DFT results

parallel-aligned van der Waals bilayer of PtS2 atop GaS undergoing the AbbA BcA to AbbA CaB sliding transition, stacking listed bottom to top, anions in uppercase, layers strained to a common in-plane lattice constant; rev-vdW-DF2 (remark: not checked against measurements); lattice parameter 3.573 Å; Δ(V_vac,top − V_vac,bottom) 127.6 mV; switchable out-of-plane polarization P_2D (half the absolute change in dipole per area) 0.565 pC/m
5-layer stack of MoS2 in AbA BaB CbC BaB AbA stacking, stacking sequence read from the bottom up, capital letters denote anions; LDA (remark: not checked against measurements); lattice constant (fixed at the monolayer value) 3.120 Å; electrostatic potential difference (vacuum above minus vacuum below) 0.0 mV; vertical 2D polarization (up is positive) 0.000 pC/m